Crystal, Theory, Remark, Result
exchange reaction TiF₄(g) + BBr₃(g) → TiBrF₃(g) + BBr₂F(g), PW6B95-D3(BJ)//ωB97X-D3(BJ), not checked against measurements, activation enthalpy ΔH‡ at 298 K for the singlet pathway from isolated reactants 18.3 kJ/mol
gas-phase reaction WBr₅ + PH₃ → W(PH₂)Br₄ + HBr, PBE0-D3(BJ)//ωB97X-D3(BJ), the same calculation in ωB97M-V missed its lab check on activation energies; strong spin-orbit coupling is left out, 298 K activation enthalpy for the doublet channel measured from the separated-reactant asymptote 46.6 kJ/mol
exchange reaction RuOF₄(g) + SiH(CH₃)₃(g) → RuH(O)F₃(g) + SiF(CH₃)₃(g), r²SCAN-D4//ωB97X-D3(BJ), not checked against measurements; a lower saddle may exist, activation enthalpy ΔH‡ at 298 K for the singlet pathway from isolated reactants 9.4 kJ/mol
gas-phase oxidative addition MoHCp(CO)2 + CH3OH → MoH2(CH3O)Cp(CO)2, PW6B95-D3(BJ)//ωB97X-D3(BJ), the same calculation in ωB97M-V missed its lab check on activation energies, activation enthalpy ΔH‡ at 298 K for the singlet pathway from isolated reactants 17.0 kJ/mol
the gas-phase protolysis MoF5 + HN(CH3)2 → Mo(N(CH3)2)F4 + HF, r²SCAN-D4//ωB97X-D3(BJ), the same calculation in ωB97M-V missed its lab check on activation energies, 298 K activation enthalpy for the doublet channel measured from the separated-reactant asymptote -21.9 kJ/mol
gas-phase reaction RuF₅ + H₂O₂ → Ru(OOH)F₄ + HF, PBE0-D3(BJ)//ωB97X-D3(BJ) (ωB97X-V for some structures), the same calculation in ωB97M-V missed its lab check on activation energies, "Δ‡H at 298 K (quartet path, vs. separated reactants) -15.0 kJ/mol"
the gas-phase oxidative addition IrCl(CO)3 + HI → IrHClI(CO)3, CCSD(T)//ωB97X-D3(BJ), "the same calculation in ωB97M-V missed its lab check on activation energies; its basis overbinds saddles with such heavy atoms, so the barrier is probably too low", activation enthalpy ΔH‡ at 298 K for the singlet pathway from isolated reactants 18.4 kJ/mol
gas-phase reaction SnCl₂F₂ + HF → SnClF₃ + HCl, ωB97M-V//ωB97X-D3(BJ), this method missed its lab check on activation energies, activation enthalpy ΔH‡ at 298 K for the singlet pathway from isolated reactants 49.7 kJ/mol
gas-phase abstraction Pt(CH3)3Cp + CH3 → Pt(CH2)(CH3)2Cp + CH4, ωB97M-V//ωB97X-D3(BJ), this method missed its lab check on activation energies, 298 K activation enthalpy for the doublet channel measured from the separated-reactant asymptote 46.0 kJ/mol
exchange reaction TiHI₃(g) + SiH₄(g) → TiH₂I₂(g) + SiH₃I(g), CCSD(T)//ωB97X-D3(BJ), "not checked against measurements; the saddle lies below the separated products; its basis overbinds saddles with such heavy atoms, so the barrier is probably too low", activation enthalpy ΔH‡ at 298 K for the singlet pathway from isolated reactants 72.1 kJ/mol
exchange reaction RhCl₃(g) + GeH₄(g) → RhHCl₂(g) + GeH₃Cl(g), r²SCAN-D4//ωB97X-D3(BJ), not checked against measurements; a ground state's spin is unsure, "TS enthalpy relative to isolated reactants (triplet surface, T = 298 K) -67.9 kJ/mol"
the gas-phase protolysis TiCl4 + HBr → TiBrCl3 + HCl, PW6B95-D3(BJ)//ωB97X-D3(BJ), the same calculation in ωB97M-V missed its lab check on activation energies, activation enthalpy ΔH‡ at 298 K for the singlet pathway from isolated reactants 50.9 kJ/mol